[PBEsol] HfZrO4 (P-4m2), +1% uniaxial strain along [110]: conduction-band effective mass = 0.84 m0
[PBE+SOC] WMoSe4, sheet, -0.5% biaxial strain in its plane (remark: doubtful): conduction-band effective mass = 0.60 m0
[PBE] Ba2ZrTiO6 (Amm2), +3% biaxial strain in the (001) plane, other dimensions held: conduction-band effective mass = 1.24 m0
[PBE] rhombohedral InGaAl₂O₆ (R3, rhombohedral), +1% biaxial strain in the (0001) plane: conduction-band effective mass = 0.29 m0
[PBE] Sr3Zr2TiO9 (Cmmm): conduction-band effective mass = 0.67 m0
[PBE] SiO2 (Imma), +0.8% biaxial strain in the (100) plane: conduction-band effective mass = 0.61 m0; vs experiment: SiO2 (amorphous): electron mass = 0.5 m_e (film, tunnelling effective mass, thermally grown thin oxide, Fowler-Nordheim tunnelling)
[PBEsol] rhombohedral CdHgZn₃S₅ (R3m, rhombohedral), -0.8% biaxial strain in the (0001) plane: conduction-band effective mass = 0.12 m0
[r2SCAN] NaLaHfTiO6 (F-43m) (remark: doubtful): conduction-band effective mass = 0.67 m0
[PBEsol] SrBi2TiO6 (R32): conduction-band effective mass = 0.84 m0
[PBE] tetragonal HfZr₂O₆ (I4/mmm, tetragonal): conduction-band effective mass = 0.82 m0
[r2SCAN] tetragonal ZrSnC₂ (P-4m2, tetragonal): conduction-band effective mass = 0.32 m0
[r2SCAN] hexagonal BN (P-6m2, hexagonal), +3% biaxial strain in the (0001) plane: conduction-band effective mass = 0.80 m0
[PBE] monoclinic NaOH: conduction-band effective mass = 0.49 m0
[r2SCAN] Ca2TiSnO6 (P4/mmm) (remark: doubtful): conduction-band effective mass = 0.69 m0
[GFN1-xTB (tight binding)] monoclinic Mo₄Se₇Te (Pm, monoclinic), +3% biaxial strain in the (001) plane (remark: doubtful: it relaxed to a cell whose proportions differ from the given one's by over 8%): conduction-band effective mass = 1.09 m0
[PBEsol] orthorhombic BaHfTi₂O₇ (Imma, orthorhombic), at 12 GPa: conduction-band effective mass = 0.91 m0
[PBE+D3(BJ)] hexagonal InGaS₂ (P-6m2, hexagonal): conduction-band effective mass = 0.16 m0
[PBE] HfTiI8 (C2) (remark: doubtful): conduction-band effective mass = 3.84 m0
[PBE] orthorhombic W₂MoO₉ (Cmmm, orthorhombic), at 5 GPa (remark: doubtful): conduction-band effective mass = 0.23 m0
[optB88-vdW] double perovskite Cs₂NaYCl₆, on the lattice of Cs2NaLaCl6 (remark: doubtful): conduction-band effective mass = 2.67 m0
[PBE+D3(BJ)] hexagonal ZrS₂ (P6₃mc, hexagonal): conduction-band effective mass = 0.62 m0
[LDA] HgZn2S3 (P3m1), +0.5% biaxial strain in the (0001) plane: conduction-band effective mass = 0.10 m0
[PBEsol] Pb2Se2VO8Cl (P21), at 2 GPa: conduction-band effective mass = 2.05 m0
[PBE] orthorhombic Sr₂HfTiO₆ (Pmm2, orthorhombic), +1% uniaxial strain along [010]: conduction-band effective mass = 1.54 m0